DFT results

| crystal | symmetry | case | theory | remark | Franck–Condon shift dFC in charge state -1, from the geometry of charge state -2 [eV] | Huang–Rhys factor in charge state -1, starting from the geometry of charge state -2 | effective phonon energy ħΩ in charge state -1, along the -1/-2 configuration coordinate [meV] | Franck–Condon shift dFC in charge state -2, from the geometry of charge state -1 [eV] | Huang–Rhys factor in charge state -2, starting from the geometry of charge state -1 | effective phonon energy ħΩ in charge state -2, along the -1/-2 configuration coordinate [meV] |
|---|---|---|---|---|---|---|---|---|---|---|
| monoclinic HfO2 | P21/c | interstitial F next to interstitial H, net spin 1 μB at charge -1 and 0 μB at charge -2, in a metastable form at charge -1 | r2SCAN | one charge is never the lowest (negative U); the pair isn't bound at some charges; such values missed their lab check | 1.46 | 43 | 30 | 1.99 | 49 | 38 |